| compound | space group | system | theory | remark | theoretical widest gap near the Fermi level [eV] |
|---|---|---|---|---|---|
| Ba2InGaO5 | Ima2 | Zn substituting for Ga, 1 in 4 | HSE06 hybrid DFT | doubtful: the k-mesh, or the interpolation on it, may be too coarse | 3.076 |